Computed values

N on O's site with added H near the interface of amorphous Al2O3 on β-Ga2O3(-201), 3.3 Å from interface 1 on the β-Ga2O3 side | DFT-HSE06 (remark: one site in one model; a metastable level; the passivant doesn't stay bonded at the defect; includes a wider rearrangement of the stack; an unsure charge correction; its depth differs with its charge; this method missed its lab check) | ε(+5/+4) above the β-Ga2O3 valence band maximum: 1.15 eV
Al on Ga's site with added H near the interface of amorphous SiO2 on β-Ga2O3(-201), 2.5 Å from interface 1 on the β-Ga2O3 side | DFT-r2SCAN (remark: one site in one model; a metastable level in HSE06; involves a charge at which the stack's own anions bond to each other; its depth differs with its charge; the same calculation in HSE06 missed its lab check) | ε(+3/+2) above the β-Ga2O3 valence band maximum: 0.21 eV